crystal & symmetry & theory & result \\
\hline
GaB7N6P2 & Cm & PBE+D3(BJ) & mean distance from the Ga site to its 3 nearest neighbours 1.899 Å \\
YScMn2O6 & P-3m1 & PBEsol & formation energy -2.67 eV per atom \\